| Compound | Symmetry | Case | Functional | Remark | Result |
|---|---|---|---|---|---|
| ZrCuAl(10-10) | P-62m, no. 189 | 22.7 Å thick layer | DFT (PBEsol) | - | N(E) within ~0.2 eV of EF 0.642 states/eV per atom |
| ordered Mo0.25W0.75Pt2 | C2/m, no. 12 | - | TM | doubtful: it includes the strain energy of another functional's geometry | E_f -0.34 eV/atom |
| Pb4S2SeTe | Pmm2 | I substituting for Te, 1 in 4 | r2SCAN meta-GGA | - | lattice constant a 4.342 angstrom; cell parameter along the b axis 6.219 angstrom; c-axis lattice parameter 8.848 angstrom; ⟨dNN⟩ (dopant site, 6-fold coordination) 3.307 angstrom; volume change per atom 0.468 % |
| Pb3CdS4(100) | Imm2, no. 44 | 6.1 Å thick layer | HSE06 hybrid DFT | - | γ_surf 0.54 J/m^2 |
| cubic TiAl3 | - | - | PBEsol+DMFT | - | largest paramagnetic-state d-shell local moment at long times 0.175 Bohr magnetons; highest instantaneous on-site magnetic moment of the d electrons 1.656 Bohr magnetons |
| Ta5BGe3 | P63/mcm, no. 193 | neutral Ge monovacancy (VGe), supercell of 36 atoms | r2SCAN meta-GGA | - | N(E) within ~0.4 eV of EF 0.392 states/eV per atom |
| Mg2YPd4Sn | R-3m | - | r2SCAN meta-GGA | - | N(E) within ~0.4 eV of EF 0.311 states/eV per atom |
| Mg3In | P63/mmc, no. 194 | neutral antisite In on the Mg sublattice (InMg), 24-atom host supercell, In-rich regime | HSE06 hybrid DFT | doubtful: it includes the strain energy of another functional's geometry | defect formation enthalpy ΔHf -0.10 eV |
| Pt5Cu | C2/m, no. 12 | - | DFT (PBEsol) | - | E_f -0.06 eV/atom |
| Au3In3Sb(10-11) | R-3, no. 148 | 13.2 Å thick layer | HSE06 hybrid DFT | doubtful: it includes the strain energy of another functional's geometry | γ_surf 0.48 J/m^2 |
| NbRuFePt | Pmmm, no. 47 | neutral Ru monovacancy (VRu), 32-atom cell, μi = μi(pure element) | PET-OMat-S (machine-learned potential) | - | defect formation enthalpy ΔHf 1.81 eV |
| CdSnAsSb | I212121, no. 24 | neutral Sb self-interstitial (Sb_i), supercell of 32 atoms | r2SCAN meta-GGA | - | maximum displacement of a host atom from its unrelaxed position 2.518 angstrom |